1. In2PSb in P21/m, (010) surface, 8.3 Å film: PBEsol (remark: doubtful) E$_{vac}$ − E$_F$ 4.44 eV
2. MoNbTi in P3m1, #156, Ta$_\text{Mo}$, 1/9 substitution: vdW-DF2 (remark: doubtful: it includes the strain energy of another functional's geometry) substitution energy E$_{sub}$ 0.28 eV
3. Cd$_3$Se$_4$TeZn$_2$ in Cm, #8: WC (remark: doubtful) directionally averaged hole effective mass (harmonic mean) 0.180 mₑ
4. Ag$_2$CuInS$_4$ in I-4, #82: r2SCAN density of states within about 0.4 eV of the Fermi energy 0.632 states/eV per atom
5. Al$_3$Ca$_2$Ir$_2$ in C2/m, #12: LDA density of states within about 0.2 eV of the Fermi energy 0.473 states/eV per atom
6. Hf$_2$NiTa in P4/mmm, #123: PET-OMat-S (machine-learned potential) bulk modulus B$_0$ 145 GPa
7. IrCo4 in I4/m: PBEsol+DMFT calculated energy gap 0.00 eV
8. Be2SiCN4 in I-4: r2SCAN directionally averaged hole effective mass (harmonic mean) 0.652 mₑ, BeCN$_2$–BeSiN$_2$ mixing energy (I-42d endmembers as reference) 78.62 meV atom⁻¹
9. VPd6Cu5 in Cmmm: PET-OMat-S (machine-learned potential) bulk modulus B$_0$ 157 GPa
10. CoFe$_4$Mn in P3m1, #156: PBEsol density of states within about 0.2 eV of the Fermi energy 1.263 states/eV per atom, Voigt–Reuss–Hill shear modulus 187.7 GPa, polycrystalline Young's modulus (Hill) 470.4 GPa, C11 577.0 GPa, C12 201.1 GPa, C13 163.9 GPa
11. uranium arsenide (UAs) in Pm-3m, #221, (110) surface, film thickness 14.6 Å: MACE-MPA-0 (machine-learned potential) surface energy per unit area 0.92 J m-2
12. AgBS2, (100) film, about 13 Å thick (on the ordered crystal's own axes), with O for the outermost S: HISS electron affinity 3.93 eV